Within r2SCAN+U, scaled to measurement, double perovskite barium zinc tungstate is found to have an energy of Mn²⁺'s emission from r2SCAN+U of 1.60 eV.
scheelite-type BaWO4 (I41/a) was studied in r2SCAN+rVV10, where its volume equals 17 Å³/atom.
Ta2NbN3 (P-62m) was studied in r2SCAN meta-GGA, where its volume equals 11 Å³/atom.
zincblende cadmium sulphide (start: HSE06) was studied in G0W0@HSE06 (with r2SCAN's spin-orbit coupling added), where its least direct gap by G0W0 from HSE06 with spin-orbit coupling equals 2.61 eV and its excess of the least direct gap over the band gap by G0W0 from HSE06 with spin-orbit coupling equals 0.00 eV.
RbKU₂O₆ (Fm-3m, No. 225) was studied in HSE06 hybrid DFT, where its calculated least direct gap equals 3.77 eV.
MgZn3O4 (Pmn21) (carriers: holes) was studied in HSE06 hybrid DFT, where its hole mass in HSE06, in the lightest direction equals 2.09 mₑ, its hole mass in HSE06, in the heaviest direction equals 2.88 mₑ, its assured density-of-states mass of the holes in HSE06 equals 3.55 mₑ, its complexity factor of the holes in HSE06 equals 1.7, its assured complexity factor of the holes in HSE06 equals 1.7 and its least vertical distance from the holes' band to the next, near its edge, in HSE06 equals 0.01 eV.
Eu₂Co₁₇ (R-3m, No. 166) was studied in r2SCAN meta-GGA, where its largest atomic moment equals 6.76 μB, its magnetisation equals 0.75 T, its size of the spin polarisation at Fermi level equals 70 % and its lead of parallel spins over the best other order equals -59 meV per magnetic atom.
Ni2RuMoRe2O11F (Amm2) was studied in r2SCAN meta-GGA, where its volume equals 11 Å³/atom.
A (21-1)-oriented surface of TaWB₂ (C2/m, No. 12) was studied in r2SCAN meta-GGA (remark: on (21−1), next to B and Ta), where its energy of N2's fragments side by side in r2SCAN equals -1.80 eV.
Within r2SCAN meta-GGA, Ba₂BiNbO₆ (Cmc2₁, No. 36) is found to have a volume of 20 Å³/atom.
A (100)-oriented surface of NaWO₃ (Pnma, No. 62) was studied in r2SCAN meta-GGA, where its surface energy equals 1.4 J/m2.
Within the study of doping limits (r2SCAN+rVV10, against HSE06's band edges), Li₂MgSnSe₄ (I-4, No. 82) is found to have a p-type doping limit above the valence-band top of 0.87 eV, a n-type doping limit below the conduction-band bottom of 0.80 eV and a lower doping limit of 0.80 eV.
BaYPd₂ (Pmmn, No. 59) was studied in r2SCAN meta-GGA, where its net moment equals 0.0 μB/atom.
Within r2SCAN+rVV10, BaCaGeO₄ (Pnma, No. 62) is found to have an energy of formation of -2.8 eV/atom.
Within r2SCAN+rVV10, Gd₂YO₃ClF₂ (P4/nmm, No. 129) is found to have a density of 6.56 g/cm³, an energy above competing phases of 13 meV/atom and a cohesive energy of 6.68 eV/atom.
Within DFT (PBEsol), a (001)-oriented surface of Zr₂N (I4₁/amd, No. 141) is found to have a work function of 3.3 eV.